Computed values

compound  space group  observed  method  r2SCAN E_g w/o SOC [eV]
wurtzite GeSi  -  Si0.5Ge0.5 (alloy, amorphous): optical gap 1.45 eV (film, hydrogenated a-Si,Ge:H, about 50 at.% Ge, glow discharge, Tauc plot)  r2SCAN  0.66
CaAu2SiTe4  I222, orthorhombic  -  r2SCAN  0.75
K4RaU3O12  R-3m, rhombohedral  -  r2SCAN  2.32
C10H12N2O4S  P-1, triclinic  -  r2SCAN  2.83
RaSi7P10  P1  -  r2SCAN  1.07
MgScInSe3  Cmcm  -  r2SCAN  1.51
lanthanum chloromolybdate (LaMoO4Cl)  P21/c, monoclinic  -  r2SCAN  3.24
C15H10BrFO  P-1, triclinic  -  r2SCAN  2.26
Sr3GaP3  Pnma  -  r2SCAN  0.83
BaAg2SiTe3S  Cm, monoclinic  -  r2SCAN  0.85
La2AgGaS5  Cmc21, orthorhombic  -  r2SCAN  1.51
C7H5ClO2Ru  P21/c, monoclinic  -  r2SCAN  3.00
AsPSe3  Ima2, orthorhombic  -  r2SCAN  1.39
C15H17N5O  P-1  -  r2SCAN  2.36
LaAsO3  P21/c, monoclinic  -  r2SCAN  3.95
Rb3AuHCl  P21/m, monoclinic  -  r2SCAN  2.59